Simulation summary

[DFT (r2SCAN)] CoAuAl2 in P4/mmm: enthalpy of formation = -0.41 eV/atom
[DFT (r2SCAN)] K3Sb(NO3)3F3 in Cmc21: enthalpy of formation = -1.37 eV/atom
[DFT (r2SCAN)] YSc2Pd4Al in R-3m: enthalpy of formation = -0.90 eV/atom
[DFT (r2SCAN)] CrCo2Ni in R-3m: enthalpy of formation = 0.11 eV/atom
[DFT (r2SCAN)] Sc3HfNi8 in R3m: enthalpy of formation = -0.48 eV/atom
[DFT (r2SCAN)] Ag2BiCuF8 in P-1: enthalpy of formation = -1.81 eV/atom
[DFT (r2SCAN)] FeV2Se4 in Cm: enthalpy of formation = -0.82 eV/atom
[r²SCAN+U] Pr3Fe5O12 in Ia-3d: enthalpy of formation = -2.50 eV/atom
[DFT (r2SCAN)] Pt2Ag3Au2 in C2/m: enthalpy of formation = -0.03 eV/atom
[r²SCAN+rVV10] Rb2K5O2Br3 in I4/mmm: enthalpy of formation = -1.60 eV/atom
[DFT (r2SCAN)] SrIr4Ge6 in I-42m: enthalpy of formation = -0.47 eV/atom
[DFT (r2SCAN)] Rb2MgHF3 in Immm: enthalpy of formation = -2.59 eV/atom
[DFT (r2SCAN)] Ba3Np2N6 in I4/mmm: enthalpy of formation = -1.10 eV/atom
[r²SCAN+rVV10] Au2In2SeS3 in C2: enthalpy of formation = -0.38 eV/atom
[DFT (r2SCAN)] Zr4TiIn3 in I4/mmm: enthalpy of formation = -0.34 eV/atom
[DFT (r2SCAN)] NbFeCoGa in F-43m: enthalpy of formation = -0.23 eV/atom
[r²SCAN+U] Fe2V4O13 in P21/c: enthalpy of formation = -2.17 eV/atom
[DFT (r2SCAN)] Mn2Co2NiRhAl2 in P-4m2: enthalpy of formation = -0.54 eV/atom
[DFT (r2SCAN)] Ta5VW2 in I4/mmm: enthalpy of formation = -0.03 eV/atom
[DFT (r2SCAN)] VRu2Zn in P4/mmm: enthalpy of formation = -0.30 eV/atom
[DFT (r2SCAN)] YIr3Ge2 in P6/mmm: enthalpy of formation = -0.68 eV/atom
[DFT (r2SCAN)] Sr2Ir3PdSn4 in P-4m2: enthalpy of formation = -0.57 eV/atom
[DFT (r2SCAN)] FeAu3 in P4/mmm: enthalpy of formation = 0.04 eV/atom
[DFT (r2SCAN)] YSn2Ge in P4/mmm: enthalpy of formation = -0.36 eV/atom